{"formula": "LiAgTeBr6", "sg": "R3", "xc": "r2SCAN+D3(BJ)", "highest zone-center phonon frequency of the computed cell [cm⁻¹]": 238.8, "mixing energy relative to Ag2TeBr6 and Li2TeBr6 in the R-3 structure [meV per atom]": 3.290}
{"formula": "cubic Zn6Zr", "sg": "Fm-3m", "xc": "MACE-MPA-0 (machine-learned potential)", "ΔHf [eV per atom]": 0.00}
{"formula": "Ba2GaSi3", "sg": "Pmm2", "xc": "HSE06", "ΔHf [eV per atom]": -0.42}
{"formula": "tetragonal Ru2SrSi2", "sg": "I4/mmm", "xc": "r2SCAN+D3(BJ)", "atomic volume [Å³ per atom]": 17.9}
{"formula": "cubic IrWTa2", "sg": "Fm-3m", "xc": "LDA", "atomic volume [Å³ per atom]": 15.8}
{"formula": "tetragonal PdPtRhNb", "sg": "I-4m2", "xc": "PBEsol", "atomic volume [Å³ per atom]": 14.9}
{"formula": "rhombohedral TaTlF6", "sg": "R-3m", "xc": "LDA", "computed band-gap energy [eV]": 4.26}
{"formula": "monoclinic InAlGa2As3Sb", "sg": "Cm", "case": "biaxially strained by +1% in the (100) plane", "xc": "GW (G0W0@HSE06)", "computed band-gap energy [eV]": 1.02}
{"formula": "tetragonal Pt2Cu2Ti", "sg": "I4/mmm", "xc": "PBEsol", "computed band-gap energy [eV]": 0.00}
{"formula": "hexagonal FeB2 (iron diboride)", "sg": "P6/mmm", "case": "at the lattice parameters of MoB2", "xc": "rev-vdW-DF2+SOC", "net spin moment [μB/atom]": 0.92}
{"formula": "BaCaGe4O10", "sg": "P1", "xc": "HSE06", "computed band-gap energy [eV]": 4.22}
{"formula": "tetragonal AlIn2AsSb2", "sg": "I-4m2", "case": "biaxially strained by +4.5% in the (001) plane", "xc": "PBEsol", "remark": "without LO-TO splitting", "highest optical phonon frequency at Γ [cm⁻¹]": 292}
{"formula": "monoclinic In2PSb", "sg": "C2/m", "xc": "PBEsol", "transverse acoustic velocity vT in polycrystalline form [km/s]": 1.816, "Debye temperature (elastic) [K]": 211.3}
{"formula": "orthorhombic SnHfO4", "sg": "Cmmm", "case": "biaxially strained by +1% in the (001) plane", "xc": "DD-r2SCANH", "computed band-gap energy [eV]": 4.95}
{"formula": "Y2Ir2In", "sg": "Immm", "case": "+3% biaxial strain in the (100) plane, other dimensions held", "xc": "PET-OMAD-S (machine-learned potential)", "ΔE vs. the undeformed cell [meV per atom]": 26.52, "mean biaxial stress (tension positive) [GPa]": 6.342}
{"formula": "orthorhombic InVO4 (indium vanadate)", "sg": "Pnc2", "xc": "WC", "remark": "doubtful: it includes the strain energy of another functional's geometry", "structural energy difference relative to the Cmcm form [meV per atom]": 21.07}
{"formula": "monoclinic Cs4SiCN4", "sg": "C2/m", "xc": "PBEsol", "ΔHf [eV per atom]": -0.29}
{"formula": "TlPF6", "sg": "R-3m", "case": "+0.8% biaxial strain in the (0001) plane", "xc": "HSE06", "computed minimum direct band gap [eV]": 7.441}
{"formula": "RbHg2InSe4", "sg": "I222", "xc": "PET-MAD-S 1.6+D3(BJ) (machine-learned potential)", "lowest zone-centre optic mode frequency (negative when imaginary) [cm⁻¹]": 23.19}
{"formula": "tetragonal AlBa2O3Cl", "sg": "P4/nmm", "xc": "BEEF-vdW", "conduction-band effective mass [m_e]": 0.49}
{"formula": "trigonal SnMo3S7Te", "sg": "P3m1", "xc": "SCAN+rVV10", "ΔHf [eV per atom]": -0.63}
{"formula": "trigonal Li2SiF6 (lithium fluorosilicate)", "sg": "P-31m", "xc": "SevenNet-0+D3(BJ) (machine-learned potential)", "C44 [GPa]": 50.10, "Poisson's ratio νH in the Hill approximation": 0.202, "polycrystalline longitudinal sound velocity [km/s]": 6.444, "transverse acoustic velocity vT in polycrystalline form [km/s]": 3.937, "Debye temperature (elastic) [K]": 620.7}
{"formula": "trigonal Zn5MgSe6", "sg": "P3m1", "xc": "GLLB-SC", "direction-averaged hole mass mh (harmonic mean) [m_e]": 0.374}
{"formula": "tetragonal Pd2Hf", "sg": "I4/mmm", "xc": "r2SCAN", "remark": "without LO-TO splitting", "highest optical phonon frequency at Γ [cm⁻¹]": 190}
{"formula": "monoclinic Y4SbP2Se", "sg": "P2/m", "case": "at the lattice parameters of Y4AsP2Se", "xc": "PBEsol", "remark": "without LO-TO splitting", "highest optical phonon frequency at Γ [cm⁻¹]": 319}
{"formula": "rhombohedral In2Al3AsBi4", "sg": "R3m", "xc": "vdW-DF2", "density of states within about 0.2 eV of the Fermi energy [states/eV per atom]": 0.163}
{"formula": "tetragonal ZnSr2Ba", "sg": "I4/mmm", "xc": "HSE06", "atomic volume [Å³ per atom]": 45.4}
{"formula": "orthorhombic Ca2NaKCl2Br4", "sg": "Amm2", "xc": "optB86b-vdW", "atomic volume [Å³ per atom]": 28.6}
{"formula": "Ba2SSe", "sg": "P4/mmm", "xc": "AFQMC", "atomization energy per atom [eV per atom]": 4.745}
{"formula": "orthorhombic ZnZr2N", "sg": "Cmcm", "xc": "PBEsol", "remark": "without LO-TO splitting", "highest optical phonon frequency at Γ [cm⁻¹]": 549}
{"formula": "tetragonal Na2RbKSe2", "sg": "P4mm", "xc": "PBEsol", "lowest zone-centre optic mode frequency (negative when imaginary) [cm⁻¹]": 66.81, "average ε∞": 3.994, "directionally averaged lattice thermal conductivity κL at 300 K [W/(m·K)]": 1.187, "κph(300 K) perpendicular to the c axis [W/(m·K)]": 1.324, "lattice contribution to the c-axis thermal conductivity at 300 K [W/(m·K)]": 0.913, "mean phonon thermal conductivity κph at 300 K, excluding phonon-isotope scattering [W/(m·K)]": 1.192}
{"formula": "monoclinic AgKO2", "sg": "C2/c", "case": "biaxially strained by +1% in the (001) plane", "xc": "AM05", "atomic volume [Å³ per atom]": 20.4}